DFT results

| formula | space group | case | functional | result |
|---|---|---|---|---|
| Cu₂SiP₂ | #47 | at 10 gigapascals | DFT (r2SCAN) | volume 13.9 Å³/atom |
| AsI3 | - | sheet, +2% biaxial strain in its plane | WC | ionization energy 6.24 eV |